Simulation summary

Formula, System, Theory, Result, experiment
NiAs-type chromium(II) telluride(11-20) slab, 6.0 Å film, DFT (PBE), electron work function 4.06 eV, -
hexagonal tungsten monocarbide, -, DFT (PBEsol), unit-cell parameter a 2.898 angstrom; c lattice constant 2.828 angstrom, "a = 2.9, c = 2.828 Å (WC type)"